Computed values

α-cristobalite SiO2(101) with 4.9 Q³ silanols/nm², C atom (in CHCoO2; bonded to H, 2 O and Co) of the adsorbed product of the step O-Co(C5H5)* + HCOOH → O-Co(O2CH)* + CpH (earlier: CoCp2 binds at O-H and loses Cp as CpH), θ = 0.61 nm⁻² by PBEsol ΔSCF on r2SCAN+rVV10 geometries (remark: not checked against measurements; the product may have lower forms; less sure, as electrons probably drifted into a level that the hole pulls down) -> core-level C 1s binding-energy shift (relative to C bonded to H and 2 O in gaseous HCOOH) -1.47 eV